DFT results

Calculations on CuTlF6 (space group R-3) with r2SCAN+U yield a volume of 13 Å³/atom.